DFT results

crystal & symmetry & system & theory & remark & result \\
\hline
wurtzite gallium nitride & P6_3mc, no. 186 & pair made of a missing Ga atom and interstitial F, charge -1, spin 1/2, about C1 symmetry, nucleus: Ga with 4 N at 1.92 to 1.96 Å, 1.92 Å from the atom with the most spin & PBEsol on HSE06 geometries & - & C_Q(⁶⁹Ga) 11.1 MHz; Voronoi atomic spin population ρ -0.002 electrons \\
β-gallium oxide & C2/m, no. 12 & Fe replacing Ga, charge +1, spin 2, on the Ga site with 6 O at a mean 2.00 Å, about C1 symmetry, nucleus: Ga with 4 O at 1.82 to 1.90 Å, 3.32 Å from the atom with the most spin & PBEsol on HSE06 geometries & the ground state is unsure & C_Q(⁶⁹Ga) 21.2 MHz; Voronoi atomic spin population ρ 0.007 electrons \\
IGZO & P2/m, no. 10 & pair made of Mg replacing Zn and a missing Zn atom, Ga and Zn ordered in rows, charge -1, spin 1/2, about C1 symmetry, nucleus: Ga with 5 O at 1.87 to 2.15 Å, 1.89 Å from the atom with the most spin & HSE & this charge is never the stable one & C_Q(⁶⁹Ga) -11.5 MHz; EFG asymmetry parameter η 0.65; Voronoi atomic spin population ρ -0.009 electrons; s-orbital spin population in the atom's PAW sphere -0.006 electrons; PAW-sphere p spin population of the atom -0.010 electrons; integrated d spin density inside the atomic PAW sphere 0.003 electrons \\